monolayer BiOCl on Pd(110)
functional: r2SCAN+rVV10
work of adhesion W<sub>adh</sub> for rigid separation: 0.795 J m⁻²
interfacial spacing: 2.05 angstrom
contact work function: 4.86 eV
vacuum level with the sheet relative to that without it: -0.133 eV

monolayer MoSi2N4 on Sb(0001)
functional: r2SCAN+rVV10
work of adhesion W<sub>adh</sub> for rigid separation: 0.242 J m⁻²
interfacial spacing: 3.56 angstrom
contact work function: 4.29 eV
vacuum level with the sheet relative to that without it: -0.208 eV

monolayer WS<sub>2</sub>/Zn(0001)
functional: r2SCAN+rVV10
work of adhesion W<sub>adh</sub> for rigid separation: 0.405 J m⁻²
interfacial spacing: 3.24 angstrom
contact work function: 4.36 eV
vacuum level with the sheet relative to that without it: 0.107 eV

monolayer PtSe2 on Cu(100)
functional: r2SCAN+rVV10
work of adhesion W<sub>adh</sub> for rigid separation: 1.27 J m⁻²
interfacial spacing: 2.23 angstrom
contact work function: 4.68 eV
vacuum level with the sheet relative to that without it: 0.220 eV

monolayer GaS/ZrSiSe
functional: r2SCAN+rVV10
work of adhesion W<sub>adh</sub> for rigid separation: 0.244 J m⁻²
interfacial spacing: 3.43 angstrom
contact work function: 4.89 eV
vacuum level with the sheet relative to that without it: -0.00945 eV

monolayer WS2 on Pb(111)
functional: r2SCAN+rVV10
work of adhesion W<sub>adh</sub> for rigid separation: 0.403 J m⁻²
interfacial spacing: 3.32 angstrom
contact work function: 3.83 eV
vacuum level with the sheet relative to that without it: 0.433 eV

monolayer WS<sub>2</sub>/Fe(100)
functional: r2SCAN+rVV10
work of adhesion W<sub>adh</sub> for rigid separation: 1.01 J m⁻²
interfacial spacing: 2.30 angstrom
contact work function: 3.84 eV
vacuum level with the sheet relative to that without it: 0.517 eV

monolayer PdS<sub>2</sub>/RuAl(110)
functional: r2SCAN+rVV10
remark: the sheet didn't stay whole
work of adhesion W<sub>adh</sub> for rigid separation: 2.72 J m⁻²
interfacial spacing: 2.04 angstrom
contact work function: 4.83 eV
vacuum level with the sheet relative to that without it: 0.564 eV